Calculated properties

[PBEsol] Si: silicon with 2 Al and 1 As added, and 1 Si removed, in charge state +2, structure 08a0bc: energy difference ΔE with respect to the starting configuration = 0.17 eV